First-principles data

Formula & Symmetry & Theory & Remark & Enthalpy of formation [eV/atom] \\
\hline
Cs₂SrSn₂SeS₃ & Cm & LDA & doubtful: it includes the strain energy of another functional's geometry & -1.2 \\
Sr-Cu-Ag compound Sr₂Cu₂Ag & Immm & r2SCAN & - & -0.1 \\
KLiHgTe₂ (potassium lithium mercury telluride) & I-4m2 & r2SCAN & - & -0.9 \\
Ca-Mg-Cu-Ag compound Ca₆Mg₂Cu₃Ag & I4mm & PBEsol & - & -0.1 \\